First-principles data

Task: estimate the PBEsol ΔSCF on r²SCAN+rVV10 geometries result for a surface Hf atom (bonded to 6 O, and to Se of the adsorbate; 1.8 Å below the adsorbate-free surface's top heavy atom) beside intact adsorbed H2Se on hydroxylated m-HfO2(-111) with terminal and bridging OH coverages of 2.3 and 2.3 nm⁻² (θ = 0.76 nm⁻²) (remark: its lab check passed, but had no case like this; its calibration, in a metal, may not carry over; at best metastable, as a reacted form is lower; less sure for a transition metal in a compound).
Answer: Hf 4f7/2 BE (vs. E_vac of the adsorbate-free surface, one-point calibration to experiment) 21.09 eV